Calculated properties

## SrB2Se4 (I422)
G0W0 with the Bethe-Salpeter equation (from r2SCAN) results
G0W0-BSE energy of the first direct exciton: 3.22 eV
calculated exciton binding energy included in the optical gap: 0.19 eV

## Pt8Zr (I4/mmm), temperature: 300
r2SCAN results
remark: without scattering by electrons; metallic, and in good metals electrons carry most of the heat; the lattice part leaves out scattering by electrons, so may be too high
lattice contribution to the thermal conductivity at room temperature, maximized over direction (Boltzmann equation, r2SCAN functional): 6.13 W/m·K
average LTC at room temperature excluding isotope scattering, from r2SCAN Boltzmann transport calculations: 5.32 W/m·K
κ_ph,a (300 K, r2SCAN BTE): 4.88 W/m·K
κ_L along b at room temperature (r2SCAN, phonon BTE): 4.88 W/m·K
lattice contribution to the c-axis thermal conductivity at room temperature from Boltzmann transport theory at the r2SCAN level: 6.13 W/m·K

## SnSc2N(10-12) surface (P63/mmc)
r2SCAN+rVV10 results
work function Φ: 3.33 eV

## C4H4N8 (P21/c)
HSE06 results
calculated E_g (direct): 3.29 eV